Calculations on LiRhNiGa (space group F-43m) with PET-OMat-S (machine-learned potential) yield a heat of formation of -0.46 eV per atom.
Calculations on tetragonal Mn2Au3 (space group I4/mmm) with PBEsol+DMFT yield a theoretical E_g of 0.00 eV.
Calculations on cubic CsGaCl3 (space group Pm-3m) with DFT-PBEsol yield a theoretical E_g of 0.00 eV.
Calculations on tetragonal Ti2Au2AlGa (space group P-4m2) with r²SCAN+rVV10 yield a m_h* (harmonic average over directions) of 1.397 m_e.
With DFT-PBEsol, we obtain for orthorhombic Fe10Ga5Si (space group Immm) a magnetization M of 1.05 μB/atom.
Calculations on triclinic C18H16N4O2 (space group P-1) (under 4 GPa pressure) with rVV10 yield a theoretical minimum direct energy gap of 1.458 eV.
With GAM, we obtain for tetragonal MgPd5Hg2 (space group I4/mmm) (remark: doubtful: it relaxed to a cell whose proportions differ from the given one's by over 8%) a mean atomic volume of 17.7 Å^3/atom.
Calculations on monoclinic C14H20AuF12N2O2 (space group P2/c) with SevenNet-l3i5+D3(BJ) (machine-learned potential) yield a heat of formation of -0.69 eV per atom.
With DFT-HSE06, we obtain for Sr2Pd3CuBi4 (space group P-4m2) (remark: doubtful: it includes the strain energy of another functional's geometry) a heat of formation of -0.65 eV per atom.
Calculations on rhombohedral WZr2Mo2C5 (space group R3m) with DFT-r2SCAN yield a heat of formation of -0.34 eV per atom.
With BLYP, we obtain for tetragonal ordered Cd0.25Zn0.75Se (space group P-4m2) a heat of formation of -0.77 eV per atom.
Calculations on tetragonal Co2AgAl (space group P4/mmm) with EAM (force field) yield a mean atomic volume of 14.2 Å^3/atom.
Calculations on rhombohedral Ti3MoC3N (space group R3m) with DFT-PBEsol yield a lowest zone-centre optic mode frequency (negative when imaginary) of 140.6 cm-1.
With mBEEF, we obtain for trigonal Ti3SeTe5 (space group P3m1) a N(E) within ~0.2 eV of E_F of 0.401 states/eV per atom.
Calculations on tetragonal AgCdSbS4 (space group I-4) (constrained to the AgCdPS4 lattice) with DFT-r2SCAN yield an incompressibility of 36 GPa.
Calculations on tetragonal TaMn2Ga (space group P4/mmm) ((001)-plane biaxial strain: +1.2%) with vdW-DF-cx yield a magnetization M of 0.49 μB/atom.